Calculated properties

Compound & Symmetry & Functional & Result \\
\hline
CaCu$_{2}$F$_{6}$ & I4/mmm, #139 & r²SCAN shifted to the HSE06 gap & refractive index perpendicular to the c axis at 589 nm 1.59; real part of the refractive index for E ∥ c at 589 nm 1.60 \\
Cs$_{2}$RbRhCl$_{6}$ & Fm$\bar{3}$m, #225 & r²SCAN+rVV10 & electron DOS effective mass 2.6 m₀; effective density of states at the conduction band edge at 300 K 1e+20 cm⁻³; energy separation between the two lowest conduction bands 0.16 eV; m$_{h}$ 6.7 m₀; hole density-of-states effective mass 18 m₀; N$_{V}$ (300 K) 2e+21 cm⁻³ \\
CdGa$_{2}$SnAs$_{4}$ & I$\bar{4}$2m, #121 & r²SCAN+rVV10 & electron effective mass m* 0.03 m₀ \\
Mg$_{3}$Pd$_{3}$AgZn$_{2}$ & P$\bar{6}$2m, #189 & r2SCAN meta-GGA & magnesium electric field gradient (V$_{zz}$) -0.91 ×10²¹ V/m²; EFG asymmetry parameter η at the Mg site 0.80; magnitude of C$_{Q}$(Mg) 4.39 MHz; highest ν$_{NQR}$(Mg) 1.20 MHz; palladium electric field gradient (V$_{zz}$) -6.12 ×10²¹ V/m²; EFG asymmetry parameter η at the Pd site 0.39 \\